First-principles data

At the G0W0@ωB97X-D3(BJ)//ωB97X-D3(BJ) level, gaseous Co(NH2)(cod) (name: amido(1,5-cyclooctadiene)cobalt) (remark: not checked against measurements) shows a binding energy of occupied level 37 (counted from the highest, with levels of like energy grouped) of 24.5 eV and a binding energy of occupied level 38 (counted from the highest, with levels of like energy grouped) of 26.1 eV.

At the G0W0@ωB97X-D3(BJ)//ωB97X-D3(BJ) level, gaseous Ni(OH)(dmap) (name: (1-dimethylamino-2-propoxo)(hydroxo)nickel) (remark: not checked against measurements) shows a binding energy of occupied level 37 (counted from the highest, with levels of like energy grouped) of 16.8 eV, a binding energy of occupied level 38 (counted from the highest, with levels of like energy grouped) of 17.1 eV, a binding energy of occupied level 39 (counted from the highest, with levels of like energy grouped) of 19.0 eV, a binding energy of occupied level 40 (counted from the highest, with levels of like energy grouped) of 20.5 eV, a binding energy of occupied level 41 (counted from the highest, with levels of like energy grouped) of 22.8 eV and a binding energy of occupied level 42 (counted from the highest, with levels of like energy grouped) of 23.6 eV.